Simulation summary

| Formula | System | Functional | Remark | Segregation energy relative to a substitutional site in bulk NiAl (negative = favorable segregation) [eV] |
|---|---|---|---|---|
| Cu on the Ni sublattice at the Σ7 (321)[-111] symmetric tilt GB of CsCl-ordered NiAl | solute swapped for a Ni atom 0.5 Å from the plane of the boundary, one per 0.92 nm² of boundary area | r2SCAN | not checked against measurements | -0.08 |